Calculated properties

HISS gives a Si dangling bond (backed by one Ge, one O and one Si) near the interface of HfO2/SiO2 on Si0.5Ge0.5(001) strained to Si (0.4 Å into the Si0.5Ge0.5 from interface 4, the lower (001) face of Si0.5Ge0.5 against SiO2, total charge 0, reaction: Si• + H2O → Si-OH + H) (remark: one path at one site in one model; the released atom ends up bonded, not free; not checked against measurements) a saddle-point energy relative to the neutral dangling bond and H2O at infinite separation of 0.30 eV and a final-state energy relative to the isolated neutral dangling bond and gas-phase H2O of -1.49 eV.